Computed values

crystal  space group  system  theory  remark  result
YTa2Ge2  I4/mmm  -  SOGGA  -  D(E) averaged from about 0.4 eV below to about 0.4 eV above E_F 0.326 states/eV per atom
VOF2  Pnn2  Cl on the O site, 1 in every 8 substituted  optPBE-vdW  -  total spin moment m_s of the cell 9 Bohr magnetons; highest spin magnetic moment among all atomic sites 1.654 Bohr magnetons
Cu6Zn5Ge  P2/m  Ni on the Cu site (next to 4 Cu, 2 Ge and 6 Zn), 1 in every 12 substituted  BEEF-vdW  -  D(E) averaged from about 0.4 eV below to about 0.4 eV above E_F 0.270 states/eV per atom
MgCd2STe2  P3m1  (11-20) surface plane, 11.0 Å thick film  SG4  doubtful: it includes the strain energy of another functional's geometry  E_surf 0.2 J/m2
In2Al6As3Sb5  R3m  neutral As-on-Sb antisite (site 3 of 5), 48-atom cell  DFT (PBEsol)  -  avg. 1NN radial relaxation around the defect (+ outward, − inward) -0.143 Å; maximum displacement of a host atom from its unrelaxed position 0.149 Å
InGeTe3  P-31m  -  PET-OMat-S+D3(BJ) (machine-learned potential)  -  VRH shear modulus G 15.19 GPa; Young's modulus E in the Hill approximation 37.91 GPa; C11 70.14 GPa; C12 21.33 GPa; C13 13.85 GPa; C33 23.25 GPa
Pt3Ag2  I4/mmm  (001) surface plane, 10.1 Å thick film  EAM (force field)  -  E_surf 0.8 J/m2
Cs2CuBrCl6  I4/mmm  (100) surface plane, 15.0 Å thick film  hybrid DFT (HSE06)  -  E_vac − E_VBM 7.4 eV
ZnO2  Pa-3  Li on the Zn site, 1 in every 16 substituted  PBEsol+D3(BJ)  doubtful: it includes the strain energy of another functional's geometry  substitution energy -0.6 eV
chalcopyrite MgSiP2  -  Rh on the Si site, 1 in every 10 substituted  PET-OMat-S (machine-learned potential)  -  substitution energy 1.4 eV
GaAlTeSe  P3m1  neutral Te antisite on the Se site (site 1 of 4), supercell size: 48 atoms  rVV10  -  computed largest E_g near the Fermi energy 0.361 eV; computed electronic gap between occupied and empty levels 0.361 eV
V4InGaC2  P-6m2  (11-20) surface, 5.9 Å film  DFT (PBEsol)  -  D(E) averaged from about 0.2 eV below to about 0.2 eV above E_F 0.675 states/eV per atom
Co4W2Si3Ge  Amm2  -  DFT (PBEsol)  -  ΔE_f -0.1 eV atom⁻¹
Cu2SnCl6  R-3  -  r2SCAN+rVV10  doubtful  directionally averaged hole effective mass (harmonic mean) 4.119 mₑ
CrIr3  Pm-3m  -  DFT (PBEsol)  -  computed band gap E_g 0.0 eV
ZnTe  F-43m  Sn substituting for Zn, 1 in 16  DFT (r2SCAN)  -  substitution energy 1.9 eV
Sr2PtI  P2_1/m  -  DFT (PBEsol)  -  K_0 34 GPa
Ti4CdAg  Pmmn  -  PET-OMat-S (machine-learned potential)  -  average volume per atom 18 A^3/atom
Pt2AuGa2  P4/mbm  (100) surface plane, 7.4 Å thick film  DFT (PBEsol)  -  work function 5.1 eV
FeBi2HfO6  P21/c  (010) surface, 9.0 Å film  DFT (PBEsol)  -  highest spin magnetic moment among all atomic sites 3.394 Bohr magnetons
Y3PdAg2  P4/mmm  (110) surface, 5.0 Å film  r2SCAN+SOC  -  work function 3.1 eV
VSe2  -  neutral vanadium vacancy defect in a sheet, supercell size: 36 atoms  optPBE-vdW  doubtful: the moment doesn't fit the electron count, so bands are partly filled on this k-mesh  total spin moment m_s of the cell 4.847 Bohr magnetons; highest spin magnetic moment among all atomic sites 0.613 Bohr magnetons
Zn5SeTe4  I-4m2  (100) surface, 4.2 Å film  DFT (PBEsol)  -  computed band gap E_g 1.9 eV
MgPt2Al  I4/mmm  neutral Al vacancy defect, vs. pure elements, 32 atoms/cell  TM  -  formation energy E_f 2.2 eV